First-principles data

According to r2SCAN+rVV10, the (010) surface of CoTaTe2 (Pmna) has a workfunction of 4.38 eV.

At the r²SCAN level, the (001) L10 PtZn surface shows a workfunction of 4.14 eV.

According to r²SCAN, the (10-2) surface of Sr5Pt2Zn5 (C2/m) has a workfunction of 2.83 eV.

According to r2SCAN+rVV10, the (0001) rhombohedral InSb2Te4 surface (R-3m, no. 166) has a workfunction of 4.66 eV.

At the GGA-PBEsol level, the (11-22) hexagonal LaNi2Ir3 surface (P6/mmm, no. 191) (non-spin-polarized) shows a workfunction of 4.33 eV.

At the r²SCAN level, the (113) tetragonal Ti7Al13 surface (P4/mmm, no. 123) shows a workfunction of 4.24 eV.

According to r²SCAN, the (314) surface of Mn3Co4Al (I4/mmm) has a workfunction of 4.26 eV.

According to r²SCAN, a (131)-oriented surface of orthorhombic ZrGe2 (zirconium digermanide) (Cmcm, no. 63) has a workfunction of 4.31 eV.